DFT results

monoclinic Sr<sub>4</sub>Se<sub>3</sub> (C2/m) by vdW-DF-cx => calculated band-gap energy 0.00 eV